DFT results

MgF2 in P-31m; TDDFT on the F centre (PBE0, in an embedded cluster); TDDFT mean energy of the F-centre absorption band 5.31 eV; TD-DFT energy of the lowest component of the F-centre absorption band 5.10 eV; energy splitting ΔE of the F center's optical absorption band in TDDFT 0.49 eV